Computed values

Within r2SCAN+rVV10, the band of the Si-Si stretch of SiH2 bonded to two Si (mixed with the Si-Si stretch of SiH3 bonded to Si; motion of the slab's own bonds; one mode per cell) at the reacting site before the step Si2H5* → SiH* + SiH4(g) (at two bonded surface atoms (Si-Si2H5 and Si-H)) on otherwise hydrogen-covered silicon (110) face (1.3 nm² cell) (remark: not checked against measurements; this method's intensities are noisy on Si and Ge, and weak ones by twofold or more; less sure, as it couples to atoms that were held) is found to have an IIR per cell (E ⊥ surface) of 0.0 km/mol.